Pt2Cu2Te3S [I4/mmm] / DFT-r2SCAN (remark: doubtful: the cell and its end members may not have kept one structure) / enthalpy of mixing ΔH_mix from the P4/mmm end members PtCuTe2 and PtCuS2: 66.89 meV/atom